Computed values

crystal & symmetry & case & theory & result \\
\hline
Pb3S2Se & P21/m & (010) surface, 6.3 Å film & HSE06 hybrid DFT & E_vac − E_CBM 3.69 eV \\
RuPtNiAl₃ (110) surface & No. 99 & film thickness 8.6 Å & r2SCAN meta-GGA & work function Φ 4.87 eV \\
Sc4S & R-3m & (10-11) surface, 11.7 Å film & DFT (PBEsol) & DOS near EF (about ±0.2 eV) 1.300 states/eV per atom \\
CaBi₂ZrO₆ & No. 146 & neutral antisite Zr on the Bi sublattice (site 2 of 2), periodic cell with 30 atoms & r2SCAN+rVV10 & total magnetic moment per cell 1 Bohr magnetons \\
CaLaPt₄In₂ & No. 187 & - & DFT (PBEsol) & atomic volume 20.6 Å^3/atom \\
CaZnPtGe₂ & No. 119 & - & r2SCAN meta-GGA & DOS near EF (about ±0.2 eV) 0.314 states/eV per atom \\
HfSi₂O₆ & No. 15 & neutral O vacancy (site 1 of 3), periodic cell with 36 atoms & DFT-LDA & calculated largest energy gap near the Fermi level 3.245 eV; calculated energy separation between the highest filled and lowest empty states 3.245 eV \\
Ru₂Co (0001) surface & No. 164 & film thickness 6.3 Å & DFT-LDA & work function Φ 5.59 eV \\
CdHgZn₂Se₄ & No. 111 & neutral Se vacancy, periodic cell with 32 atoms & M06-SX & calculated largest energy gap near the Fermi level 2.167 eV; calculated energy separation between the highest filled and lowest empty states 2.167 eV \\
YCrO₄F & No. 12 & N incorporated on the O sublattice (site 1 of 3), 1 out of 16 & r2SCAN+rVV10 & substitution energy E_sub 4.62 eV \\
V₂CrS₆ & No. 12 & sheet, 2-layer stack & PBEsol+DMFT & largest long-lived d-shell local moment in the paramagnetic state 2.589 Bohr magnetons; largest instantaneous d-shell magnetic moment 2.958 Bohr magnetons \\
LaNi₄B & No. 191 & Ga incorporated on the B sublattice, 1 out of 6 & BEEF-vdW & DOS near EF (about ±0.4 eV) 0.601 states/eV per atom \\
Zr₂Cu₂Zn & No. 127 & Li incorporated on the Zn sublattice, 1 out of 6 & r2SCAN meta-GGA & substitution energy E_sub 1.07 eV \\
CaSi3 & I4/mmm & As substituting for Si (site 2 of 2), 1 in 48 & r2SCAN+D3(BJ)-ATM & substitution energy E_sub -0.44 eV \\
TaWMoSi6 & I4mm & (110) surface, 9.1 Å film & HSE06 hybrid DFT & calculated VBM–CBM gap 0.00 eV \\
Na₃BrI₂ (110) surface & No. 139 & film thickness 6.3 Å & HSE06 hybrid DFT & ionization energy 6.92 eV \\